crystal	system	method	remark	net growth per cycle of iridium at a deposition temperature of 400 °C [atoms/nm²]
thermal ALD of Ir on Ir(111) using sequential pulses of Ir(acac)3, NH3 and H2	doses: 10 Pa for 2 s then 100 Pa for 10 s then 100 Pa for 10 s, with 5 s purges, acac: acetylacetonate	a mean-field microkinetic model on optB88-vdW//rev-vdW-DF2 (worse than guessing on published processes)	this model missed its lab check; the model has no sink for the precursor's carbon, so any that stays limits growth; self-limited growth	0.47